Mg₂Ge₂PBiAs₂ in C2 by PBEsol => hole eff. mass (directional harmonic avg.) 0.102 m_e, Hill shear modulus 21.12 GPa, VRH Young's modulus 55.67 GPa, highest zone-center phonon frequency of the computed cell 351.9 cm-1, excess enthalpy over a mechanical mixture of C2 Mg₂Ge₂PAs₃ and C2 Mg₂Ge₂PBi₃ 10.49 meV per atom, Poisson's ratio (Hill) 0.318
RbNa2BN2 in I4/mmm by PBEsol => hole eff. mass (directional harmonic avg.) 2.234 m_e, Hill shear modulus 16.16 GPa, VRH Young's modulus 43.29 GPa, elastic modulus C11 79.62 GPa, elastic modulus C12 22.63 GPa
NaLi3Sr2Se4 in Cm by PBEsol => hole eff. mass (directional harmonic avg.) 0.554 m_e, Hill shear modulus 23.07 GPa, VRH Young's modulus 57.42 GPa, highest zone-center phonon frequency of the computed cell 352.1 cm-1, excess enthalpy over a mechanical mixture of P-3m1 Li₂SrSe₂ and P-3m1 Na₂SrSe₂ 19.17 meV per atom, Poisson's ratio (Hill) 0.244
ScInAu₂O₆ in P2/m by r2SCAN (remark: doubtful) => hole eff. mass (directional harmonic avg.) 2.951 m_e
Li₂ReBr₄Cl₂ in P-1 by BEEF-vdW (remark: not the ground state; doubtful) => hole eff. mass (directional harmonic avg.) 2.110 m_e
Li₅BiF₈ in C2/m by PBEsol (remark: doubtful: it relaxed to a cell whose proportions differ from the given one's by over 8%) => hole eff. mass (directional harmonic avg.) 3.024 m_e, Hill shear modulus 20.46 GPa, VRH Young's modulus 53.73 GPa, Poisson's ratio (Hill) 0.313, isotropic aggregate VP 4.277 km/s
MgV₂I₆ in C2/m by HSE06+D3(BJ) (remark: doubtful) => hole eff. mass (directional harmonic avg.) 2.359 m_e
Hf2TiSiC4 in P3m1 by PBEsol (remark: doubtful: two programs disagree under PBEsol) => hole eff. mass (directional harmonic avg.) 3.840 m_e
AsN₂F₅ in Immm by TASK (remark: doubtful) => hole eff. mass (directional harmonic avg.) 5.955 m_e
MgZnHfO4 in Cm by vdW-DF3-opt2 => hole eff. mass (directional harmonic avg.) 1.163 m_e
CdMg₃Te₄ in Pmm2 by PBEsol => hole eff. mass (directional harmonic avg.) 0.347 m_e, Hill shear modulus 12.12 GPa, VRH Young's modulus 32.81 GPa, Poisson's ratio (Hill) 0.353, isotropic aggregate VP 3.525 km/s
Ag2UO4 in I4/mmm by BLYP => hole eff. mass (directional harmonic avg.) 1.162 m_e
LaAgCdSb₂ in P3m1 by TASK => hole eff. mass (directional harmonic avg.) 0.200 m_e
Ag3LiS2 in R-3m by r2SCAN (remark: doubtful: it relaxed to a cell whose proportions differ from the given one's by over 8%) => hole eff. mass (directional harmonic avg.) 1.686 m_e, elastic modulus C11 27.02 GPa, elastic modulus C12 23.26 GPa, elastic modulus C13 37.17 GPa, elastic modulus C33 63.86 GPa
ScInGaAl₃P₆ in P3 by LDA => hole eff. mass (directional harmonic avg.) 0.750 m_e, excess enthalpy over a mechanical mixture of P31m In₂GaAl₃P₆ and P31m Sc₂GaAl₃P₆ 2.408 meV per atom
Cd₄STe₃ in Pmn2₁ by optPBE-vdW => hole eff. mass (directional harmonic avg.) 0.181 m_e
Na₃VO₈ in I-42m by LDA+U (remark: doubtful) => hole eff. mass (directional harmonic avg.) 3.479 m_e
BaCa₂Bi₂ in P-3m1 by SCAN => hole eff. mass (directional harmonic avg.) 0.373 m_e
MgAl₂SnAs₄ in I-42m by TM => hole eff. mass (directional harmonic avg.) 0.243 m_e
Fr₂TlScCl₆ in Fm-3m by r2SCAN+SOC => hole eff. mass (directional harmonic avg.) 0.719 m_e
Al₄P₂AsSb in I-4 by PBEsol+D3 => hole eff. mass (directional harmonic avg.) 0.276 m_e
half-Heusler ZrRhBi by SCAN => hole eff. mass (directional harmonic avg.) 0.336 m_e
ScAgS2 in P-421m by vdW-DF-C09 => hole eff. mass (directional harmonic avg.) 0.588 m_e
Rb₂NaAlH₆ in Fm-3m by r2SCAN => hole eff. mass (directional harmonic avg.) 1.060 m_e